First-principles data

At the r²SCAN+rVV10 level, ordered Sr0.5Ca0.5Se (R-3m, rhombohedral) (at 300 K) shows a frequency below which phonons contribute 50% of κ_L in 100 nm grains of 87 cm⁻¹ and a frequency below which phonons contribute 90% of κ_L in 100 nm grains of 136 cm⁻¹.
At the HSE06 + SOC level, electron carriers in Sc2Te3 (P-31c, trigonal) shows a maximum S²σ/τ at 300 K of 22 ×10¹⁰ W/(m K² s), a maximum S²σ/τ at 600 K of 32 ×10¹⁰ W/(m K² s) and a maximum S²σ/τ at 900 K of 38 ×10¹⁰ W/(m K² s).
According to r²SCAN + SOC, BaVN2 (Cmce, orthorhombic) (remark: The undoped crystal's own electrons and holes change the coefficient by 10 μV/K or more up to 10¹⁸ per cm³ at 300 K, up to 10²⁰ at 600 K and up to 10²¹ at 900 K, and the second set's often at heavier doping and lower temperature too. Those values, of which some even have their sign reversed, hang on the gap, and on giving electrons and holes the same relaxation time. r2SCAN usually makes a gap too narrow) has an intrinsic carrier density at 300 K of 2.9e+17 cm^-3, an intrinsic carrier density at 600 K of 2.5e+19 cm^-3 and an intrinsic carrier density at 900 K of 1.6e+20 cm^-3.
According to DFT (r2SCAN), monoclinic Cr3Se4 (remark: without LO-TO splitting) has a maximum zone-center phonon frequency (no LO-TO splitting) of 280 cm⁻¹.